Simulation summary

1. cubic Ag6 As1 O8 Sb1 (space group No. 195): DFT-PBEsol (remark: doubtful: the cell and its end members may not have kept one structure) energy of mixing from Ag3AsO4 and Ag3SbO4 in the P-43n structure 4.905 meV/atom